First-principles data

At the r2SCAN level, cubic double perovskite Ba₂YMoO₆ shows an atomic volume of 14.8 A^3/atom. At the PBEsol level, intermetallic SrHg₂In₂ (space group I4/mmm) shows a mean density of states in a window of roughly ±0.2 eV centred on E_F of 0.362 states/eV per atom. According to r2SCAN+rVV10, neutral interstitial O in intermetallic AuAg₁₂Sn₆ (space group R-3) (38 atoms per supercell) has a mean density of states in a window of roughly ±0.4 eV centred on E_F of 0.318 states/eV per atom. According to PET-MAD-S 1.6 (machine-learned potential), the (11-20) face of CsScCdBr₆ (cesium scandium cadmium bromide) (space group P312) (7.0 Å thick layer) has a specific surface energy of 0.14 J/m^2. According to optB88-vdW, intermetallic Pd₄Cu₃In₂ (space group C2/m) has a mean density of states in a window of roughly ±0.2 eV centred on E_F of 0.348 states/eV per atom. At the HSE06 level, Na₃MoO₃F₃ (space group R3) shows a calculated largest gap near E_F of 5.716 eV and a calculated E_gap (HOMO-LUMO) of 5.716 eV. According to PET-MAD-S 1.6 (machine-learned potential), Sb-site Pb in PdNiSb (palladium nickel antimonide) (space group F-43m) (1 out of 8) has an energy of substitution of 0.82 eV. At the r2SCAN level, Hf₂Co₃Si₄ (hafnium cobalt silicide) (space group P2₁/c) shows a mean density of states in a window of roughly ±0.4 eV centred on E_F of 0.460 states/eV per atom.